First-principles data

VMgF4 [Cmmm]
functional: HSE
computed energy gap: 4.01 eV